Calculated properties

zinc-blende ZnS, -1% biaxial strain in the (110) plane by r2SCAN -> E(ε) − E(0) 1.911 meV atom⁻¹, mean in-plane stress (negative in compression) -1.479 GPa
NaTlAu2Te2 [P-3m1] by PBEsol -> modulus of rigidity (Hill average) 13.18 GPa, VRH Young's modulus 35.41 GPa, elastic stiffness coefficient c11 99.67 GPa, elastic stiffness coefficient c12 70.76 GPa, elastic stiffness coefficient c13 17.67 GPa, elastic stiffness coefficient c33 27.80 GPa
FePTe [P21/c], on the lattice of FeAsTe by HSE06 -> calculated minimum direct band gap 1.926 eV
Sr2Cu2MgO2Se2 [I4/mmm] by MACE-MPA-0 (machine-learned potential) -> elastic stiffness coefficient c11 153.9 GPa, elastic stiffness coefficient c12 57.24 GPa, elastic stiffness coefficient c13 41.44 GPa, elastic stiffness coefficient c33 95.60 GPa, elastic stiffness coefficient c44 -5.47 GPa